{"compound": "low-density a-InGaZnO4 (ρ = 4.75 g/cm³)", "system": "In atom (bonded to 5 O; 3.87 Å from the defect) at interstitial H (charge +1; as a hydroxyl; nearest metals Zn at 2.4 Å, Ga at 2.5 Å, Zn at 2.7 Å, Zn at 3.3 Å and Zn at 3.3 Å)", "method": "r2SCAN meta-GGA", "remark": "such values missed their lab check, which had only other elements; a learned potential made the glass; includes a lasting rearrangement of the glass", "quadrupole coupling C_Q of ¹¹⁵In [MHz]": -201, "field-gradient asymmetry η": 0.88}
{"compound": "a-InGaZnO (In:Ga:Zn = 2:1:1)", "system": "In atom (bonded to 5 O; to 6 O without the defect; 2.60 Å from the defect) at an O vacancy holding one H (charge -1; as H on metal; the missing O was bonded to 3 In and 1 Zn; nearest metals Ga at 1.6 Å, In at 1.7 Å, In at 2.4 Å, Zn at 3.0 Å and In at 3.6 Å)", "method": "r2SCAN meta-GGA", "remark": "such values missed their lab check, which had only other elements; a learned potential made the glass; metals trap two of the electrons, and in HSE06 such forms are almost never as stable as charge +1; the sign means little, as η is near 1", "quadrupole coupling C_Q of ¹¹⁵In [MHz]": -188, "field-gradient asymmetry η": 0.97}
{"compound": "amorphous In2O3", "system": "In atom (bonded to 5 O at 2.06 to 2.25 Å), defect-free, quenched sample 3", "method": "HSE06 on r²SCAN geometries", "remark": "such values missed their lab check, which had only other elements; a learned potential made the glass", "quadrupole coupling C_Q of ¹¹⁵In [MHz]": 316}